Calculated properties

## monoclinic hafnium(IV) oxide, tin–lutetium complex (Sn_Hf–Lu_Hf), charge 0, spin 1/2, about C1 symmetry
PBEsol on HSE06 geometries results
net spin on all the Hf atoms: -0.02 electrons
net spin on all the Lu atoms: 0.02 electrons
net spin on all the O atoms: 1.00 electrons
net spin on all the Sn atoms: 0.00 electrons